Simulation summary

PBEsol gives PtPdTe<sub>4</sub> (space group P2/m, monoclinic) a mean interatomic distance between tellurium and its 3 nearest neighbouring atoms of 2.696 angstrom. r2SCAN+D3(BJ) predicts that HfSTe (space group C2/m, monoclinic) has a mean interatomic distance between tellurium and its 3 nearest neighbouring atoms of 2.868 angstrom.